When the (111) surface of ScRu3C (space group Pm-3m) (ending in C over ScRu3) is calculated with DFT-r2SCAN, the workfunction is 5.16 eV. We ran DFT-r2SCAN on the (001) surface of TiNbO4 (titanium niobium oxide) (space group Cm) (terminated by a half-occupied layer of Nb, with TiO beneath) and found that its workfunction is 3.85 eV.